Y9Al3N2 (space group P-3m1), neutral Al antisite on the Y site (13-fold site), 28-atom cell | r2SCAN | maximum host-atom displacement Δr_max: 0.406 Å
Sc3Co2In4 (space group P-6), neutral Sc antisite on the In site (10-fold site), 27-atom cell, from the pure elements | LDA (remark: doubtful: it includes the strain energy of another functional's geometry) | formation energy: -0.1 eV
Pb7S5Se2 (space group I4/mmm), neutral missing Se atom, 28-atom cell | LDA | calculated E_gap (HOMO-LUMO): 0.000 eV
TiIr2RhAl4 (space group R-3m), (11-20) surface, 10.7 Å film | r2SCAN (remark: not the ground state) | surface energy: 1.7 J m⁻²
TiTaCo4Pt2 (space group Pmm2), neutral missing Co atom (site 4 of 4), 32-atom cell | PBEsol | DOS near EF (about ±0.4 eV): 0.797 states/eV per atom | spin polarization near EF: -42.31 % | net spin magnetisation per cell: 8.813 μ_B | largest atomic spin magnetic moment: 1.104 μ_B
CdPtGe (space group Pnma) | PET-OMAD-S (machine-learned potential) (remark: doubtful: it relaxed to a cell whose proportions differ from the given one's by over 8%) | mean atomic volume: 17 Å³/atom
In3Ga3As2Sb4 (space group Cm) | optPBE-vdW | calculated E_gap (HOMO-LUMO): 0.000 eV
α-PbO2, C dopant on an O site, 1 in 16 | TM | calculated largest gap near EF: 0.418 eV | calculated E_gap (HOMO-LUMO): 0.418 eV [measured: undoped PbO2 (β, P42/mnm): optical gap 1.7 eV]
ordered Zr0.625Ti0.375Se (space group Cm) | r2SCAN | DOS near EF (about ±0.4 eV): 0.434 states/eV per atom
K2Se5 (space group C2/m) | HSE06 | heat of formation: -0.6 eV atom⁻¹
Al4Zr2C5 (space group R-3m), B dopant on a C site (next to 5 Al), 1 in 15 | r2SCAN | a: 3.350 Å | c-axis lattice parameter: 41.38 Å | average bond length at the dopant site (5 nearest neighbors): 2.082 Å | per-atom volume change ΔV/V0: 1.378 %
NbGeAs (space group P4/nmm) | HSE12s | DOS near EF (about ±0.4 eV): 0.214 states/eV per atom